First-principles data

DD-PBE0 on HSE06 geometries gives Be on Si's site next to Cl on C's site in 4H-SiC [P63mc] (4H polytype, charge 0, spin 1/2, on the hexagonal site of C and the quasi-cubic site of Si, about C1 symmetry, nucleus: Si with 3 C at 1.83 Å, 1 Cl at 2.50 Å and 3 Si at 2.63 to 2.65 Å, with the most spin) (remark: the isotropic part lacks core polarization) an A_iso(²⁹Si) of -95.3 MHz and an anisotropic HF interaction constant b for ²⁹Si (defined by A∥ = a + 2b) of -44.1 MHz. PBEsol on HSE06 geometries gives substitutional Au neighboring a Li interstitial defect (Au_Si–Li_i) in Si-I (charge -1, spin 1/2, about C1 symmetry, nucleus: Si with 3 Si at 2.32 to 2.36 Å, 1 Au at 2.41 Å and 1 Li at 2.69 Å, 3.81 Å from the atom with the most spin) (remark: rough, as it's sensitive to the k-mesh; the isotropic part lacks core polarization) an A_iso(²⁹Si) of -19.4 MHz and an anisotropic HF interaction constant b for ²⁹Si (defined by A∥ = a + 2b) of -6.79 MHz.